DFT results

According to rev-vdW-DF2, SiH(CH3)2 adsorbed on Ru(0001) has a shortest bond from adsorbate Si to surface Ru of 2.39 Å, a shortest bond from adsorbate H to surface Ru of 1.70 Å, a longest C-Si bond length within the adsorbate of 1.92 Å and a Si-H bond length within the adsorbate of 1.80 Å.